First-principles data

Cl at the Σ5 symmetric tilt grain boundary on the (210) plane with [001] tilt axis in fcc Au, one solute atom per 0.76 nm² | r²SCAN (remark: not checked against measurements) | energy change on moving the solute from a substitutional site in bulk Au to its most stable site on either fracture surface: -2.54 eV